Calculated properties

compound & space group & case & method & remark & result \\
\hline
amorphous InGaZnO4 & - & Zn atom (with a share of the trapped electrons; neighbours O at 2.02, 2.05 and 2.08 Å; nearest metal Ga at 2.50 Å; 1.48 Å from the defect) at an O vacancy (charge 0; the missing O was bonded to 1 Ga and 2 Zn; nearest metals Ga at 1.5 Å, Zn at 1.5 Å, Zn at 2.2 Å, Ga at 3.2 Å and Ga at 3.6 Å) & r2SCAN meta-GGA & such values missed their lab check; a learned potential made the glass & ⁶⁷Zn quadrupolar coupling constant C_Q 26.2 MHz; electric field gradient asymmetry parameter 0.39 \\
gas-phase dissociative ionization e⁻ + AlH(NEtMe2) → AlH + NEtMe2⁺ + 2 e⁻ & - & - & PBE0-D3(BJ)//ωB97X-D3(BJ) & not checked against measurements & thermochemical threshold at 0 K 8.21 eV \\
the gas-phase reaction PbI4 → PbI3 + I & - & - & a collision-limit estimate on r2SCAN-D4//PBE0-D3(BJ) & not checked against measurements & log10 of the upper-bound first-order rate constant (s⁻¹) in the high-pressure limit at 200 °C 2.8; log10 of the upper-bound first-order rate constant (s⁻¹) in the high-pressure limit at 300 °C 5.5; log10 of the upper-bound first-order rate constant (s⁻¹) in the high-pressure limit at 400 °C 7.3 \\
gas-phase reaction SnH3(OiPr) → SnH2 + iPrOH & - & - & CCSD(T)//PBE0-D3(BJ) & not checked against measurements & heat of reaction at 298 K (ΔH, negative if exothermic) 90.3 kJ mol⁻¹ \\
MoO2 adsorbed on Mo(111) & - & - & rev-vdW-DF2 & - & minimum Mo-Mo bond length between adsorbate and surface 2.46 Å; shortest O–Mo bond length between adsorbate and surface 2.06 Å; intra-adsorbate Mo–O bond length 1.98 Å \\
AlN(0001) with 0.75 ML NH2 + 0.25 ML NH3 on the surface Al atoms & - & reaction N-H* + Ru(acac)3 → N-Ru(acac)2* + Hacac (Ru(acac)3 = tris(acetylacetonato)ruthenium), cell footprint 1.00 nm² & r2SCAN+rVV10 & this method missed its lab check on barriers; a higher saddle may lie on the way; crowded by its periodic images; the polar slab has an unscreened field & activation barrier from the adsorbed state 1.27 eV; apparent barrier (transition state vs. separated reactants) 0.38 eV \\
superlattice of alternating (111) layers of perovskite SrTiO3 and CaTiO3 & - & repeat unit of 1 then 3 cation planes, zero applied stress, P21 symmetry, axes a ≤ b ≤ c of the pseudocubic cell & r2SCAN+rVV10 & not checked against measurements & a-axis lattice constant 3.827 Å; lattice constant b 3.836 Å; cell length c 3.836 Å; formula unit volume V_fu 56.32 Å³; mean angle subtended at a shared anion by adjacent octahedral cations 157.7 °; max(abs(α − 90°), abs(β − 90°), abs(γ − 90°)) 0.5 ° \\
ordered Sc0.125Al0.875N & Cm & Ge_Al center, alloy with ordered site occupancy, 2a crystallographic site with 4 adjacent nitrogen atoms, 1.91 Å away on average, μ_i set to the energy per atom of each pure element & r2SCAN with HSE06 band edges & not checked against measurements & ΔH_f (E_F = E_VBM + E_g/2) 2.87 eV; most stable charge state with the Fermi level at midgap 1 e \\